Calculated properties

rev-vdW-DF2 predicts that the band of the O-H stretch of hydrogen-bonded OH bonded to Si (the 2nd highest in wavenumber of 3 such; one mode per cell) at the reacting site after the step O-H* + Si(nPr)(OMe)3 → O-Si(nPr)(OMe)2* + MeOH on SiO2(101) (α-cristobalite, 4.9 single silanols/nm²) (1.6 nm² cell) (remark: the product may have lower forms) has a mean length of the stretching bonds of 0.985 Å.
r²SCAN+rVV10 gives the band of the symmetric B-H stretch of BH2 bonded to two Ge (one mode per cell) at the reacting site after the step BH3(g) → BH2* + H* (at the two atoms of one dimer (bare Ge and bare Ge)) on bare Si(001) slab with the (2×1) reconstruction (2.4 nm² cell) (remark: the product may have lower forms) a mean length of the stretching bonds of 1.198 Å and a Cartesian force constant between the bond's two atoms (along the bond) of 21.3 eV/Å².